- C22H18Cl4O4 [C2/m, #12]: r²SCAN+rVV10 shortest H–O bond length 0.98 Å, shortest C–H bond length 1.08 Å, shortest C–O bond length 1.23 Å, NN C–C separation 1.36 Å, shortest C–Cl bond length 1.71 Å
- K2Cu2TiTe4 [C222]: r²SCAN+rVV10 shortest Cu–Te bond length 2.60 Å, shortest Ti–Te bond length 2.61 Å, shortest K–Te bond length 3.65 Å
- NaCl-type RhH: r²SCAN shortest Rh–H bond length 2.01 Å
- FeAuF6 [R-3]: r²SCAN+U shortest Fe–F bond length 1.93 Å, shortest Au–F bond length 2.11 Å
- RhY2Se [Cmcm, #63]: r²SCAN shortest Y–Rh bond length 2.82 Å, shortest Y–Se bond length 2.91 Å
- tetragonal Nb3Si: r²SCAN shortest Nb–Si bond length 2.58 Å
- Fe2ZnBa3O9 [P-3m1, #164]: r²SCAN+U shortest Fe–O bond length 1.87 Å, shortest Zn–O bond length 2.09 Å, shortest Ba–O bond length 2.79 Å
- MgAu4Zn3 [P4/mmm]: r²SCAN shortest Au–Zn bond length 2.72 Å, shortest Mg–Au bond length 2.78 Å
- AcCeBa2Se4 [P2/m, #10]: r²SCAN+rVV10 shortest Ce–Se bond length 3.07 Å, shortest Ac–Se bond length 3.13 Å, shortest Ba–Se bond length 3.24 Å
- BaPtSi2 [R-3m]: r²SCAN shortest Pt–Si bond length 2.49 Å, shortest Ba–Si bond length 3.32 Å
- NpTlI6 [C2/m, #12]: r²SCAN+rVV10 shortest Np–I bond length 2.92 Å, shortest Tl–I bond length 3.34 Å
- Al2Ir3La [P6/mmm, #191]: r²SCAN shortest Ir–Al bond length 2.51 Å, shortest La–Al bond length 3.25 Å
- Ba2Pd4GeSb3 [P-4m2]: r²SCAN shortest Pd–Ge bond length 2.67 Å, shortest Pd–Sb bond length 2.67 Å, shortest Ba–Ge bond length 3.55 Å
- Ru3Tm2Ge5 [Ibam, #72]: r²SCAN shortest Ru–Ge bond length 2.39 Å, shortest Tm–Ge bond length 2.97 Å
- Pd2ZrSr [P4/mmm, #123]: r²SCAN shortest Zr–Pd bond length 2.82 Å, shortest Sr–Pd bond length 3.35 Å
- ScCmO3 [Pnma, #62]: r²SCAN shortest Sc–O bond length 2.09 Å, shortest Cm–O bond length 2.31 Å
- PtRb2Br2Cl4 [I4/mmm, #139]: r²SCAN+rVV10 shortest Pt–Cl bond length 2.33 Å, shortest Pt–Br bond length 2.48 Å, shortest Rb–Cl bond length 3.53 Å
- FeRbS2 [C2/c, #15]: r²SCAN+rVV10 shortest Fe–S bond length 2.23 Å, shortest Rb–S bond length 3.41 Å
- SmKP2S7 [P21/c, #14]: r²SCAN shortest P–S bond length 2.00 Å, shortest Sm–S bond length 2.84 Å, shortest K–S bond length 3.27 Å
- GeNb3(PO4)6 [R3]: r²SCAN shortest P–O bond length 1.52 Å, shortest Ge–O bond length 1.87 Å, shortest Nb–O bond length 1.95 Å
- Ge4SiSe6 [Cc, #9]: r²SCAN+rVV10 shortest Si–Se bond length 2.24 Å, shortest Ge–Se bond length 2.47 Å
- VCoI6 [C2/m, #12]: r²SCAN+U+rVV10 shortest V–I bond length 2.75 Å, shortest Co–I bond length 2.77 Å
- Nb12Sn3Ge [Pmmm]: r²SCAN NN Nb–Nb separation 2.53 Å, shortest Nb–Ge bond length 2.86 Å, shortest Nb–Sn bond length 2.94 Å
- V2RuB2 [P4/mbm]: r²SCAN NN B–B separation 1.81 Å, shortest V–B bond length 2.25 Å, shortest Ru–B bond length 2.32 Å
- Ta2K4S11 [P-1, #2]: r²SCAN+rVV10 NN S–S separation 2.08 Å, shortest Ta–S bond length 2.25 Å, shortest K–S bond length 3.05 Å
- Np2O2Se [P-3m1, #164]: r²SCAN shortest Np–O bond length 2.37 Å, shortest Np–Se bond length 3.06 Å
- C11H18F3NO3 [P21/m, #11]: r²SCAN+rVV10 shortest H–N bond length 1.04 Å, shortest C–H bond length 1.09 Å, shortest C–O bond length 1.22 Å, shortest C–F bond length 1.34 Å, shortest C–N bond length 1.52 Å
- W3P8O29 [P-3c1, #165]: r²SCAN+rVV10 shortest P–O bond length 1.44 Å, shortest W–O bond length 1.89 Å
- Ga5Mn2Ti4 [P2/m, #10]: r²SCAN NN Mn–Mn separation 2.37 Å, shortest Mn–Ga bond length 2.54 Å, NN Ga–Ga separation 2.64 Å, shortest Ti–Mn bond length 2.76 Å
- Ru7La2B8 [P42/m, #84]: r²SCAN NN B–B separation 1.80 Å, shortest Ru–B bond length 2.06 Å, shortest La–Ru bond length 3.10 Å
- BiAuCa2 [P4/mmm, #123]: r²SCAN+rVV10 shortest Ca–Au bond length 3.14 Å, shortest Ca–Bi bond length 3.36 Å
- FeTlCl5 [P-1, #2]: r²SCAN+U+rVV10 shortest Fe–Cl bond length 2.18 Å, shortest Tl–Cl bond length 2.36 Å